Simulation summary

We ran PBEsol on HSE06 geometries on F on C's site next to a vacancy of C in 4H-SiC (space group P63mc) (4H polytype, charge +2, spin 1/2, on the quasi-cubic site of C and the quasi-cubic site of C, about C1 symmetry) and found that its net spin on all the C atoms is 0.36 electrons, its net spin on all the F atoms is 0.00 electrons and its net spin on all the Si atoms is 0.64 electrons.